Calculated properties

At the ωB97X-D3(BJ) level, the gas-phase oxidative addition Ru(CO)4 + HCl → RuHCl(CO)4 shows a reaction entropy at 298 K and 1 bar of -146.9 J/(mol K) and a zero-point contribution to the reaction enthalpy of 10.5 kJ/mol.
According to ωB97X-D3(BJ), the gas-phase ligand exchange Pt(MeCp)(CH3)3 + AlH(CH3)2 → PtH(MeCp)(CH3)2 + Al(CH3)3 has a reaction entropy at 298 K and 1 bar of -0.4 J/(mol K) and a zero-point contribution to the reaction enthalpy of 1.5 kJ/mol.